Computed values

ScHfP2 [I41/amd], (110) surface, 9.2 Å film / HISS / calculated E_g: 0.00 eV
Nb-Cu compound NbCu2, (110) film, about 10 Å thick ({100} on the underlying cubic axes), with Co for the outermost Cu / HSE06 / calculated E_g: 0.00 eV
trigonal NiAl (nickel monoaluminide) [P3m1, no. 156] / LDA / calculated E_g: 0.00 eV; vs experiment: NiAl (CsCl structure, Pm-3m): band gap 0 eV (metallic, no gap)
LuScTa2O8 [C2] / PBEsol / calculated E_g: 3.74 eV
Hf2CuGe2 [C2/m], (001) surface, 8.6 Å film / r2SCAN / calculated E_g: 0.00 eV
(001) cubic Re-Al compound ReAl12 surface [Im-3, no. 204], 11.2 Å film / HSE06 / calculated E_g: 0.00 eV
brookite TiO2 [Pbca], (010) surface, 13.8 Å film / LDA / calculated E_g: 2.24 eV; vs experiment: bulk TiO2 (brookite, Pbca): band gap 3.0 eV
FrNa2SbS4 [I-42m], (100) surface, 3.7 Å film / r2SCAN / calculated E_g: 2.70 eV
monoclinic Ga2V2O7 (gallium vanadium oxide) [C2/m, no. 12], (010) surface, 4.3 Å film / HISS / calculated E_g: 2.72 eV
orthorhombic GdRu2B2 (gadolinium ruthenium boride) [Fddd, no. 70], (001) surface, 9.7 Å film / HSE06 / calculated E_g: 0.00 eV
tetragonal SrLiAgO2 (strontium lithium silver oxide) [P-4m2, no. 115] / GW (G0W0 from r2SCAN) / calculated E_g: 3.20 eV
(11-20) trigonal Fe-Co compound Fe3Co5 surface [P3m1, no. 156], 3.7 Å film / PBEsol / calculated E_g: 0.00 eV
LaY2RhPd2Sn3 [Amm2], (010) surface, 19.4 Å film / PBEsol / calculated E_g: 0.00 eV
CuAg2AsS4 [C2] / HSEsol / calculated E_g: 1.30 eV
gray arsenic / HSEsol / calculated E_g: 0.00 eV; vs experiment: As (amorphous): band gap 1.18 eV (300 K)
monoclinic Si4GeCSn2 [Pm, no. 6] / r2SCAN / calculated E_g: 0.00 eV